First-principles data

At the transition-state theory on rev-vdW-DF2//r2SCAN+rVV10 level, the reaction MoO2Cl2 → MoO2Cl* + Cl* at a full inhibitor layer of pivalic acid (bound by tBuCOOH → C5H9O* + O* + ½ H2; 2.6 per nm²) on clean Mo(110) (1.54 nm² supercell, gas pressure 10 Pa) (remark: not checked against measurements; from a constrained structure, not a true saddle; the top may be a constrained point on the way into the layer; with estimated vibrations) shows a base-10 logarithm of the unimolecular rate constant from the adsorbed state in s⁻¹ at 400 °C of 8.3.

At the transition-state theory on optB88-vdW//r2SCAN+rVV10 level, the reaction [C6H4N3]* + Mo(CO)6 → [C6H4N3]Mo(CO)5* + CO at a full inhibitor layer of benzotriazole (bound by benzotriazole + OH* → C6H4N3* + H2O; 2.1 per nm²), less one molecule per cell, on a-SiO2 with an OH site density of 4.1 sites/nm² (1.45 nm² supercell, gas pressure 10 Pa) (remark: not checked against measurements; from a constrained structure, not a true saddle; one patch of a glass that a learned potential made; the reference layer relaxed to a lower form; the slab has a lower form; with estimated vibrations) shows a base-10 logarithm of the unimolecular rate constant from the adsorbed state in s⁻¹ at 250 °C of -0.9.

At the transition-state theory on rev-vdW-DF2//r2SCAN+rVV10 level, the reaction HfCl4 → HfCl3* + Cl* at a full inhibitor layer of (dimethylamino)dimethyl(octyl)silane (bound by SiMe2(nOct)(NMe2) → SiC11H26N* + CH3*; 1.3 per nm²), less one molecule per cell, on clean W(110) (1.48 nm² supercell, gas pressure 10 Pa) (remark: not checked against measurements; with estimated vibrations) shows a base-10 logarithm of the unimolecular rate constant from the adsorbed state in s⁻¹ at 250 °C of 12.9.

At the transition-state theory on ωB97M-V//r2SCAN+rVV10 level, the reaction O-H* + Hf(NMe2)4 → O-Hf(NMe2)3* + HNMe2 (Hf(NMe2)4 = tetrakis(dimethylamido)hafnium) at a full inhibitor layer of butanethiol (bound by BuSH + OH* → C4H9S* + H2O; 3.1 per nm²) on a-Ta2O5 with an OH site density of 4.7 sites/nm² (1.27 nm² supercell, gas pressure 10 Pa) (remark: not checked against measurements; from a constrained structure, not a true saddle; one patch of a glass that a learned potential made; the slab has a lower form; with estimated vibrations) shows a base-10 logarithm of the unimolecular rate constant from the adsorbed state in s⁻¹ at 250 °C of 3.3.

According to transition-state theory on rev-vdW-DF2//r2SCAN+rVV10, the reaction O-[C6H11]* + Ru(EtCp)2 → O-Ru(EtCp)* + [C6H11]EtCp (Ru(EtCp)2 = bis(ethylcyclopentadienyl)ruthenium) at a full inhibitor layer of 3-hexyne (bound by hexyne + H* → C6H11*; 3.0 per nm²), less one molecule per cell, on hydroxylated monoclinic ZrO2 (-111) surface with a bridging OH density of 4.5 nm⁻² (1.33 nm² supercell, gas pressure 10 Pa) (remark: not checked against measurements; from a constrained structure, not a true saddle; the reference layer relaxed to a lower form; with estimated vibrations) has a base-10 logarithm of the unimolecular rate constant from the adsorbed state in s⁻¹ at 250 °C of -18.5.

According to transition-state theory on optB88-vdW//r2SCAN+rVV10, the reaction O-[C4H12NSi]* + Ru(EtCp)2 → O-Ru(EtCp)* + [C4H12NSi]EtCp (Ru(EtCp)2 = bis(ethylcyclopentadienyl)ruthenium) at a full inhibitor layer of bis(dimethylamino)dimethylsilane (bound by SiMe2(NMe2)2 + H* → SiC4H12N* + C2H7N; 1.8 per nm²), less one molecule per cell, on a-Al2O3 with an OH site density of 7.2 sites/nm² (1.11 nm² supercell, gas pressure 10 Pa) (remark: not checked against measurements; a higher saddle may lie on the way; from a constrained structure, not a true saddle; one patch of a glass that a learned potential made; the slab has a lower form; with estimated vibrations) has a base-10 logarithm of the unimolecular rate constant from the adsorbed state in s⁻¹ at 250 °C of -26.0.

At the transition-state theory on HSE06-D3(BJ)//r2SCAN+rVV10 level, the reaction N-H* + Mo(MeCp)(CO)2(NO) → N-Mo(CO)2(NO)* + MeCpH (Mo(MeCp)(CO)2(NO) = dicarbonyl(methylcyclopentadienyl)(nitrosyl)molybdenum) at a full inhibitor layer of acetylacetone (enol) (bound by Hacac + NH2* → C5H7O2* + NH3; 3.4 per nm²), less one molecule per cell, on amorphous Si3N4 surface with 4.3 NH2 nm⁻² and 4.3 NH nm⁻² (1.16 nm² supercell, gas pressure 10 Pa) (remark: not checked against measurements; an unconfirmed saddle; its edge-sharing tetrahedra may be unusually reactive; one patch of a glass that a learned potential made; the slab has a lower form; with estimated vibrations) shows a base-10 logarithm of the unimolecular rate constant from the adsorbed state in s⁻¹ at 250 °C of -13.2.

According to transition-state theory on ωB97M-V//r2SCAN+rVV10, the reaction O-H* + Hf(MeCp)2Me(OMe) → O-Hf(MeCp)2Me* + MeOH (Hf(MeCp)2Me(OMe) = methoxo(methyl)bis(methylcyclopentadienyl)hafnium) at a full inhibitor layer of acetylacetone (enol) (bound by Hacac + OH* → C5H7O2* + H2O; 3.3 per nm²) on a-HfO2 with an OH site density of 6.7 sites/nm² (1.19 nm² supercell, gas pressure 10 Pa) (remark: not checked against measurements; a higher saddle may lie on the way; a lower path may exist; a spectator ligand has slipped on or left its metal; a surface atom is drawn up, over an unknown barrier; an unconfirmed saddle; one patch of a glass that a learned potential made; with estimated vibrations) has a base-10 logarithm of the unimolecular rate constant from the adsorbed state in s⁻¹ at 250 °C of -23.4.

At the transition-state theory on optB88-vdW//r2SCAN+rVV10 level, the reaction [C5H9O2]* + Hf(NMe2)4 → NMe2* + [C5H9O2]Hf(NMe2)3* (Hf(NMe2)4 = tetrakis(dimethylamido)hafnium) at a full inhibitor layer of pivalic acid (bound by tBuCOOH → C5H9O2* + ½ H2; 3.4 per nm²), less one molecule per cell, on bare Cu(111) (1.48 nm² cell, gas at 10 Pa) (remark: not checked against measurements; an unconfirmed saddle; with estimated vibrations) shows a base-10 logarithm of the unimolecular rate constant from the adsorbed state in s⁻¹ at 250 °C of 0.5.

At the transition-state theory on HSE06-D3(BJ)//r2SCAN+rVV10 level, the reaction NH2* + BuPO3H2 → O2P(OH)Bu* + NH3 (BuPO3H2 = butylphosphonic acid) on AlN(0001) slab in which three of every four top aluminum atoms carry NH2 and the fourth carries NH3 (1.00 nm² supercell, gas pressure 10 Pa) (remark: r2SCAN+rVV10 missed its lab check on sticking probabilities; a higher saddle may lie on the way; the polar slab has an unscreened field; with estimated vibrations) shows a base-10 logarithm of the unimolecular rate constant from the adsorbed state in s⁻¹ at 250 °C of -15.0.

At the transition-state theory on optB88-vdW//r2SCAN+rVV10 level, the reaction [C4H7O2]* + HfCl4 → Cl* + [C4H7O2]HfCl3* at a full inhibitor layer of butanoic acid (bound by nPrCOOH → C4H7O2* + ½ H2; 6.3 per nm²) on clean Ru(0001) (1.57 nm² supercell, gas pressure 10 Pa) (remark: not checked against measurements; from a constrained structure, not a true saddle; with estimated vibrations) shows a base-10 logarithm of the unimolecular rate constant from the adsorbed state in s⁻¹ at 250 °C of -28.3.

According to transition-state theory on rev-vdW-DF2//r2SCAN+rVV10, the reaction CoCp2 → Co(C5H5)* + C5H5* (CoCp2 = bis(cyclopentadienyl)cobalt) on model native oxide of Cu: Cu2O(100), bridging OH coverage 5.6 per nm² (1.43 nm² supercell, gas pressure 10 Pa) (remark: this method missed its lab check on sticking probabilities; a higher saddle may lie on the way; a lower path may exist; a spin crossing wasn't calculated; its electronic state is in doubt; with estimated vibrations) has a base-10 logarithm of the unimolecular rate constant from the adsorbed state in s⁻¹ at 250 °C of -10.2.

According to transition-state theory on HSE06-D3(BJ)//r2SCAN+rVV10, the reaction GeH4 → GeH3* + H* (opening one of the surface's Si-Si bonds) on H/Si(110) (1 H on each first-layer Si) (1.25 nm² supercell, gas pressure 10 Pa) (remark: r2SCAN+rVV10 missed its lab check on sticking probabilities; with estimated vibrations) has a base-10 logarithm of the unimolecular rate constant from the adsorbed state in s⁻¹ at 250 °C of -12.0.

According to transition-state theory on optB88-vdW//r2SCAN+rVV10, the reaction SiMe2(NMe2)2 → SiMe2(NMe2)* + NMe2* (SiMe2(NMe2)2 = bis(dimethylamino)dimethylsilane) on amorphous TiO2 with 4.1 OH per nm² (1.46 nm² cell, gas at 10 Pa) (remark: r2SCAN+rVV10 missed its lab check on sticking probabilities; a lower path may exist; one patch of a glass that a learned potential made; with estimated vibrations) has a base-10 logarithm of the unimolecular rate constant from the adsorbed state in s⁻¹ at 250 °C of 1.0.

According to transition-state theory on rev-vdW-DF2//r2SCAN+rVV10, the reaction [C6H4N3]* + Ru(tmm)(CO)3 → [C6H4N3]Ru(tmm)(CO)2* + CO (Ru(tmm)(CO)3 = tricarbonyl(trimethylenemethane)ruthenium) at a full inhibitor layer of benzotriazole (bound by benzotriazole → C6H4N3* + ½ H2; 5.0 per nm²) on bare TiN(100) (1.78 nm² cell, gas at 10 Pa) (remark: not checked against measurements; from a constrained structure, not a true saddle; other bonds change too; with estimated vibrations) has a base-10 logarithm of the unimolecular rate constant from the adsorbed state in s⁻¹ at 250 °C of -48.2.

At the transition-state theory on rev-vdW-DF2//r2SCAN+rVV10 level, the reaction O-H* + PH3 → O-PH2* + H2 on amorphous Si2N2O (1.7 NH2/nm², 3.4 OH/nm², 3.4 NH/nm²) (1.18 nm² supercell, gas pressure 10 Pa) (remark: this method missed its lab check on sticking probabilities; its edge-sharing tetrahedra may be unusually reactive; one patch of a glass that a learned potential made; the slab has a lower form; with estimated vibrations) shows a base-10 logarithm of the unimolecular rate constant from the adsorbed state in s⁻¹ at 250 °C of -13.0.